## tetragonal Ag4Zn3 (space group I4/mmm), neutral Ag antisite on the Zn site (AgZn) (next to 4 Ag and 8 Zn), 35 atoms per supercell
DFT (PBEsol) results
remark: doubtful
near-Fermi-level density of states (DOS, window half-width ≈ 0.4 eV): 0.273 states/eV per atom

## Mg2Ag3In (space group Cmmm)
HSEsol results
near-Fermi-level density of states (DOS, window half-width ≈ 0.4 eV): 0.208 states/eV per atom

## (010) orthorhombic Ca2In surface (space group Pnma), 5.3 Å thick film
DFT (PBEsol) results
workfunction: 2.87 eV

## hexagonal Hf2Pd3Pt3 (space group P6_3/mmc), neutral Pt antisite on the Pd site (PtPd), 32-atom cell, chemical potentials of the pure elements
PET-MAD-S 1.6 (machine-learned potential) results
defect formation enthalpy ΔH_f: -0.33 eV

## (10-10) hexagonal N3RuTa2 surface (space group P-62m), 8.9 Å thick film
r²SCAN+SOC results
near-Fermi-level density of states (DOS, window half-width ≈ 0.2 eV): 0.590 states/eV per atom

## ZrSi2 (space group Cmcm)
OFR2 results
near-Fermi-level density of states (DOS, window half-width ≈ 0.4 eV): 0.275 states/eV per atom

## MgY2Rh4P3 (space group C222), As substituting for P (8-fold site), 1 in 9
DFT (r2SCAN) results
ΔE_sub: 0.05 eV

## Rh5PdSe8 (space group I-4m2), neutral Se-on-Rh antisite (6-fold site), 28-atom cell
DFT (r2SCAN) results
near-Fermi-level density of states (DOS, window half-width ≈ 0.4 eV): 0.482 states/eV per atom

## hexagonal NSn3Zr5 (space group P6_3/mcm), neutral native Zr interstitial (Zr_i), 36 atoms per supercell
DFT (r2SCAN) results
near-Fermi-level density of states (DOS, window half-width ≈ 0.4 eV): 0.493 states/eV per atom

## monoclinic S8Ta4V (space group Cm)
DFT (r2SCAN) results
E_form: -1.17 eV/atom

## (100) β-SiZr surface (space group Cmcm), 11.2 Å thick film
hybrid DFT (HSE06) results
calculated energy gap: 0.00 eV
measured: bulk SiZr (B27, Pnma): band gap = 0 eV (metallic, no gap)

## (100) tetragonal Hf4Rh3Ru surface (space group I4/mmm), 4.5 Å thick film
DFT (r2SCAN) results
workfunction: 3.97 eV

## trigonal CdHgSSe (space group P3m1), I incorporated on the S sublattice (IS) (next to 4 Cd), 1 of 9 replaced
DFT (r2SCAN) results
ΔE_sub: 0.80 eV

## cubic AuMn3N (space group Pm-3m), neutral B interstitial defect (B_i), 35 atoms per supercell
PBEsol+DMFT results
remark: not the ground state
largest long-lived d-shell local moment in the paramagnetic state: 3.569 Bohr magnetons
maximum equal-time d-shell moment: 3.729 Bohr magnetons

## rhombohedral Al8C3N4 (space group R-3m), As incorporated on the Al sublattice (AsAl) (next to 1 N), 1 of 24 replaced
DFT (r2SCAN) results
ΔE_sub: 4.44 eV

## trigonal Hf5Si4 (space group P-31m)
HSE12s results
near-Fermi-level density of states (DOS, window half-width ≈ 0.4 eV): 0.358 states/eV per atom

## monoclinic K4Pd2Se3Te (space group Cm)
DFT (PBEsol) results
calculated energy gap: 0.93 eV

## BrCrSe, Sb incorporated on the Se sublattice (SbSe) in a sheet, 1 of 12 replaced
hybrid DFT (HSE06) results
remark: doubtful
ionization energy: 6.25 eV

## (100) tetragonal Au3Ti2 surface (space group P4/nmm), 11.8 Å thick film
MACE-MPA-0 (machine-learned potential) results
specific surface energy: 1.53 J/m2

## Si3C (space group P-6m2), (11-20) surface, 8.5 Å film
N12 results
electron affinity: 4.45 eV

## monoclinic NVZr3 (space group C2/m)
DFT (LDA) results
near-Fermi-level density of states (DOS, window half-width ≈ 0.4 eV): 0.882 states/eV per atom

## Sc2GeSe4 (space group R3m)
HSE12 results
calculated largest eigenvalue gap in the neighborhood of the Fermi level: 0.577 eV
calculated HOMO-LUMO gap: 0.577 eV

## monoclinic H4N2TeZn (space group P2_1), neutral H vacancy (VH) (site 3 of 4), 32 atoms per supercell
DFT (LDA) results
net spin magnetisation per cell: 1 Bohr magnetons

## rhombohedral BHf2Te (space group R-3m), neutral Te vacancy (VTe), 28-atom cell, chemical potentials of the pure elements
optB88-vdW results
remark: doubtful: it includes the strain energy of another functional's geometry
defect formation enthalpy ΔH_f: 2.23 eV